compound; symmetry; method; result; experimental value
La4Rh3Pt; Pmm2; r²SCAN; "reflectance at 450 nm 54 %; reflectance at 550 nm 57 %; reflectance at 633 nm 56 %; reflectance at 650 nm 56 %"; -
DyMn2O5; Pbam; r²SCAN+U; "stiffness coefficient c11 211 GPa; stiffness coefficient c12 113 GPa; stiffness coefficient c13 123 GPa; stiffness coefficient c22 374 GPa; stiffness coefficient c23 123 GPa; stiffness coefficient c33 372 GPa"; -
LaYSc6; P-6m2; r²SCAN; "La atomic magnetic moment μ(La) 0.17 μB; Y atomic magnetic moment μ(Y) 0.31 μB"; -
V2WO8; Cm; HSE06; calculated bandgap energy 2.7 eV; -
Cs3Ag3Ta2S8; C2; r²SCAN+rVV10 shifted to the HSE06 gap; "RI at 589 nm (21° from the c axis) 2.23; refractive index at 589 nm for light polarized at 27° to a 2.28; index of refraction for b-polarized light (589 nm) 2.33"; -
TeSe2; P21/c; r²SCAN+rVV10; "electric field gradient V_zz at Te -99.3 ×10²¹ V/m²; EFG asymmetry parameter η at the Te site 0.19"; -
Pd8Sn2As; P4/mmm; r²SCAN; "Re ε_r at 633 nm wavelength -7.8; imaginary part of the relative permittivity at 633 nm 27"; -
La4ZnSn8; Pmm2; r²SCAN; "mean Bader effective charge Q_B of La 1.41 e; mean Bader effective charge Q_B of Zn -0.22 e; mean Bader effective charge Q_B of Sn -0.68 e"; -
Ba2PN3; P-1; r²SCAN; "hole mass m_h at 19° off the b-axis 1.6 m0; hole effective mass at 25° from the normal to the ab plane 1.7 m0; hole eff. mass (27° from a) 4.7 m0"; -
Ti5CuSb3; P63/mcm; r²SCAN; "mean Bader effective charge Q_B of Ti 1.11 e; mean Bader effective charge Q_B of Cu -1.01 e; mean Bader effective charge Q_B of Sb -1.51 e"; -
Y3Pd2Cu4; C2/m; r²SCAN; worst-axis ρ_0λ 17.3 ×10⁻¹⁶ Ω m²; -
delta-dinickel silicide; -; r²SCAN; formation energy from the elements -0.5 eV per atom; formation enthalpy -132 kJ/mol, or -0.455 eV/atom (anti-PbCl2 type, low-temperature form, 298 K)